DFT results

| formula | system | method | remark | result |
|---|---|---|---|---|
| a Si vacancy with added H near the interface of nitrided SiO2 on 4H-SiC(11-20) | 2.2 Å into the 4H-SiC from interface 1 | DFT (r2SCAN) | one site in one model; the defect moves or rebonds away from this site; the passivant doesn't stay bonded at the defect; includes a wider rearrangement of the stack; its depth differs with its charge; not checked against measurements | Eb(H) at constant q = +2 (vs. free H atom, Eb > 0 means bound) 2.46 eV |
| substitutional C on an O site with added H near the amorphous Al2O3/amorphous In3GaZn2O8 interface | 5.3 Å from interface 1 on the amorphous In3GaZn2O8 side | hybrid DFT (HSE06) | one site in one model; includes a wider rearrangement of the stack; its depth differs with its charge; not checked against measurements | Eb(H) at constant q = +4 (vs. free H atom, Eb > 0 means bound) -0.91 eV |
| V_N + H near the Al2O3/GaN(0001) interface | d = 1.5 Å into GaN, interface 1: Ga-polar GaN(0001)/Al2O3 | DFT (r2SCAN) | one site in one model; the defect moves or rebonds away from this site; includes a wider rearrangement of the stack; not checked against measurements | Eb(H) at constant q = +1 (vs. free H atom, Eb > 0 means bound) 0.50 eV |
| substitutional C on an O site with added H near the amorphous HfO2/amorphous InGa3Zn2O8 interface | 0.1 Å from interface 1 on the amorphous HfO2 side | HISS | one site in one model; not checked against measurements | Eb(H) at constant q = -1 (vs. free H atom, Eb > 0 means bound) 3.77 eV |
| N on O's site with added H near the interface of amorphous SiO2 on amorphous InGaZnO4 (model 2) | 6.4 Å from interface 1 on the amorphous InGaZnO4 side | HISS | one site in one model; includes a wider rearrangement of the stack; an unsure charge correction; its depth differs with its charge; not checked against measurements | Eb(H) at constant q = +5 (vs. free H atom, Eb > 0 means bound) 4.46 eV; dissociation energy for release of a free H atom, EF = E_VBM of a-InGaZnO4 5.67 eV; binding energy with respect to atomic H (positive = exothermic binding) at EF = EV + Eg/2 of amorphous InGaZnO4 3.95 eV |
| B_Si–H complex near the interface of HfO2/SiO2 on Si0.75Ge0.25(001) strained to Si | 0.0 Å deep in Si0.75Ge0.25, from interface 1 at its top (001) face bordering SiO2 | DFT (r2SCAN) | one site in one model; not checked against measurements | Eb(H) at constant q = 0 (vs. free H atom, Eb > 0 means bound) 3.14 eV; binding energy relative to an isolated H atom (positive if bound) with the Fermi level at the valence band maximum of Si0.75Ge0.25 3.14 eV; binding energy relative to an isolated H atom with the Fermi level at midgap of Si0.75Ge0.25 (positive = bound) 3.02 eV; H binding energy relative to the gas-phase atom (positive when bound, electron chemical potential at the Si0.75Ge0.25 CBM) 2.74 eV |
| H-decorated regular Ge-Ge bond near the Ge(001)/nitrided GeO2 interface | distance from interface 2 into the Ge: 1.1 Å | hybrid DFT (HSE06) | one site in one model; its rebonding leaves an atom further out short of a bond; the passivant doesn't stay bonded at the defect; not checked against measurements | Eb(H) at constant q = +1 (vs. free H atom, Eb > 0 means bound) 3.77 eV |
| near-interfacial C-on-O defect (H added) in Al2O3 (amorphous) on In2O3(001) (bixbyite) | 6.2 Å away from interface 1, within the bixbyite In2O3 | DFT (r2SCAN) | one site in one model; includes a wider rearrangement of the stack; not checked against measurements | Eb(H) at constant q = +3 (vs. free H atom, Eb > 0 means bound) 3.12 eV; Eb(H) at constant q = +2 (vs. free H atom, Eb > 0 means bound) 2.82 eV; BE w.r.t. free H atom (positive = bound, EF at bixbyite In2O3 CB edge) 3.01 eV |
| O vacancy with added H near the interface of amorphous HfO2 on monolayer MoS2 | 1.1 Å from interface 1 on the amorphous HfO2 side | HISS | one site in one model; the defect moves or rebonds away from this site; a lower structure may be missing; the passivant doesn't stay bonded at the defect; includes a wider rearrangement of the stack; not checked against measurements | Eb(H) at constant q = +2 (vs. free H atom, Eb > 0 means bound) -1.88 eV; Eb relative to an isolated H atom (positive if bound), EF at the valence-band maximum of monolayer MoS2 4.72 eV; binding energy (positive if bound) relative to a free H atom, Fermi level at mid-gap of monolayer MoS2 3.64 eV; E_bind (free H atom reference, >0 = bound), EF = E_CBM of single-layer MoS2 2.57 eV |
| an N vacancy with added H near the interface of SiO2 on GaN(1-100) | 0.5 Å into the GaN from interface 1 | DFT (r2SCAN) | one site in one model; includes a wider rearrangement of the stack; its depth differs with its charge; not checked against measurements | Eb(H) at constant q = +2 (vs. free H atom, Eb > 0 means bound) 3.12 eV; Eb(H) at constant q = +1 (vs. free H atom, Eb > 0 means bound) 2.22 eV; binding energy relative to an isolated H atom with the Fermi level at midgap of GaN (positive = bound) 2.76 eV |
| an N vacancy with added H near the interface of Si3N4 on the polar faces of GaN | 3.9 Å into the GaN from interface 1, the Ga face, (0001), of GaN against Si3N4 | hybrid DFT (HSE06) | one site in one model; not checked against measurements | Eb(H) at constant q = +1 (vs. free H atom, Eb > 0 means bound) 1.39 eV; Eb(H) at constant q = 0 (vs. free H atom, Eb > 0 means bound) 2.41 eV; Eb(H) at constant q = -1 (vs. free H atom, Eb > 0 means bound) 1.80 eV; H binding energy relative to the gas-phase atom (positive when bound, electron chemical potential at the GaN CBM) 2.31 eV |
| an O vacancy with added H near the interface of orthorhombic Hf0.5Zr0.5O2(100) on amorphous SiO2 | 5.7 Å into the amorphous SiO2 from interface 1 | DFT (r2SCAN) | one site in one model; includes a wider rearrangement of the stack; the passivant doesn't stay bonded at the defect; its depth differs with its charge; not checked against measurements | Eb(H) at constant q = +2 (vs. free H atom, Eb > 0 means bound) 0.75 eV |